DFT results

HISS predicts that oxygen vacancy in amorphous mixed In–Sb oxide, metal ratio In:Sb = 5:1 (Fermi energy at E$_C$, chemical potential set by ½O$_2$) (remark: a learned potential made the glass; not checked against measurements) has a standard deviation of the defect formation energy across sites (q = +2) of 0.70 eV.
HSE06 hybrid DFT predicts that interstitial O in amorphous InGaZnO4 of low density (5.53 g/cm³) (Fermi level at the conduction band minimum, against ½O2) (remark: a learned potential made the glass; not checked against measurements, and a related check on crystals missed) has a standard deviation of the defect formation energy across sites (q = -2) of 0.38 eV.